Simulation summary

ordered LaPd3Sn0.5Ge0.5 (space group C2/m) / SOGGA (remark: doubtful: it relaxed to a cell whose proportions differ from the given one's by over 8%) / electronic DOS in a window of about ±0.4 eV centered on the Fermi energy: 0.522 states/eV per atom
C3 N4 Nb4 Ta3 (space group P3m1), O atom occupying a N lattice site (O_N) (site 2 of 4), 8.33% O doping / DFT-PBEsol / electronic DOS in a window of about ±0.4 eV centered on the Fermi energy: 0.423 states/eV per atom
ordered Sn0.4Ge0.6 (space group I41) / HSEsol / electronic DOS in a window of about ±0.4 eV centered on the Fermi energy: 0.028 states/eV per atom
Ag1 Ca3 Mg2 (space group C2/m) / DFT-HSE06 / electronic DOS in a window of about ±0.4 eV centered on the Fermi energy: 0.649 states/eV per atom